Computed values

r2SCAN predicts that an In atom (with a share of the trapped electrons; neighbours O at 2.09, 2.17, 2.23 and 2.46 Å; nearest metal In at 2.96 Å; 2.99 Å from the defect) at interstitial H (charge -1; as a hydroxyl; nearest metals Ga at 2.5 Å, In at 2.6 Å, Zn at 2.8 Å, In at 3.0 Å and In at 3.1 Å) in amorphous InGaZnO4 of low density (5.24 g/cm³) (remark: such values missed their lab check, which had only other elements; a learned potential made the glass; metals trap two of the electrons, and in HSE06 such forms are almost never as stable as charge +1) has a ¹¹⁵In NQCC (C_Q) of -153 MHz and an asymmetry η_Q of the quadrupole coupling tensor of 0.69.